Crystal & System & Functional & Remark & Initial-state O 1s binding-energy shift (relative to its element's mean in the defect-free film) [eV] & Initial-state O 1s binding-energy shift (relative to the same atom without the defect) [eV] \\
\hline
a-InGaZnO4 & O atom (bonded to 1 In, 1 Ga and 2 Zn; 3.32 Å from the defect) at interstitial H (charge -1; as a hydroxyl; nearest metals Zn at 2.4 Å, Ga at 2.4 Å, Zn at 2.5 Å, In at 2.7 Å and In at 2.8 Å) & r²SCAN & not checked against measurements; a learned potential made the glass; metals trap two of the electrons, and in HSE06 such forms are almost never as stable as charge +1; without the cell's charged background, about 0.2 eV higher per unit of positive charge; with the core hole its sign may differ & 0.37 & 0.20 \\